Formula  Symmetry  Functional  Remark  Result
Mg2Cr3O8  P6_3mc  HSE06  the magnetic order is undecided  largest atomic moment 1.74 μB; magnetisation 0.52 T; lead of parallel spins over the best other order 0.0 meV per magnetic atom
Th6Mn23-type Zr6Fe23  Fm-3m  r2SCAN  -  largest atomic moment 2.81 μB; magnetisation 1.45 T; size of the spin polarisation at Fermi level 33 %; lead of parallel spins over the best other order 63 meV per magnetic atom
Cr8Hf7SnF48  I4/mmm  r2SCAN+U  the magnetic order is undecided  largest atomic moment 3.17 μB; magnetisation 0.17 T; lead of parallel spins over the best other order -1 meV per magnetic atom